First-principles data

Ge(110) with a single hydrogen atom chemisorbed on each first-layer germanium atom, etch step (*Ge)(*GeH)GeF2 + HF(g) + HF(g) → (*Ge)GeF3 + *GeH2 + HF(g) (HF breaking the Ge-Ge chain bond, with a second HF as the proton's relay; once the site has reacted with 1 HF), 1.36 nm² cell by HSE06-D3(BJ)//r2SCAN+rVV10 (remark: r2SCAN+rVV10 missed its lab check on barriers) -> E(TS) − E(adsorbed reactants) 2.13 eV, transition-state energy minus the sum of the isolated reactant energies 1.36 eV, ΔE‡_rev (adsorbed products → TS) 1.32 eV
hydroxylated (101) surface of α-cristobalite SiO2, 4.9 OH nm⁻², all single silanols, reaction O-VCl3* + H2O + H2O → O-VCl2(OH)* + HCl + H2O (co-reactant's ligand exchange; following O-H* + VCl4 → O-VCl3* + HCl; the grafted V is bonded to one O and one OH of the surface), 1.63 nm² cell by rev-vdW-DF2//r2SCAN+rVV10 (remark: r2SCAN+rVV10 missed its lab check on barriers) -> surface reaction barrier from the adsorbed reactant, E_act 0.78 eV, ΔE‡ measured from the infinitely separated reactants -0.69 eV, ΔE‡_rev (adsorbed products) 0.02 eV, overall reaction barrier, maximum energy rise from any state to a subsequent state, including product desorption 1.50 eV
β-Si3N4(0001) surface with 6.0 NH2 groups and 6.0 NH groups per nm², etch step (*N)2(*NH)SiF + HF(g) + H2O(g) → (*N)2SiF2···*NH2 + H2O(g) (HF adding across the Si-N back bond (to *NH), with H2O as the proton's relay; biaxially strained by -2%), 1.44 nm² cell by RPBE//r2SCAN+rVV10 (remark: r2SCAN+rVV10 missed its lab check on barriers; other bonds change too) -> E(TS) − E(adsorbed reactants) 1.59 eV, transition-state energy minus the sum of the isolated reactant energies 0.88 eV, Ea,rev (from an intermediate) 0.85 eV, effective barrier (largest energy rise from an earlier to a later state along the pathway, including desorption) 1.59 eV
2×1-reconstructed Si(001) with all other surface sites terminated by H, reaction Ga(CH3)2* + H* → GaCH3* + CH4(g) (elimination from an adsorbed fragment; the group's CH3 leaves with the other site's H, and its Ga atom bonds to that site) at the two atoms of one dimer (Si-Ga(CH3)2 and Si-H), 2.36 nm² cell by RPBE//r2SCAN+rVV10 (remark: not checked against measurements) -> activation energy 1.99 eV, ΔE‡_rev (adsorbed products → TS) 1.35 eV